Computed values

[DFT-LDA] (001) IrPt8 surface (I4/mmm, no. 139), 5.8 Å thick film (remark: doubtful: it includes the strain energy of another functional's geometry): surface energy = 2.80 J/m²